Crystal	Space group	Functional	Density [g/cm³]	Energy above competing phases [meV/atom]	Cohesive energy [eV/atom]	States at Fermi level [per eV per atom]
Ga2ZnY3	Cmcm	DFT (r2SCAN)	5.49	29	3.86	0.72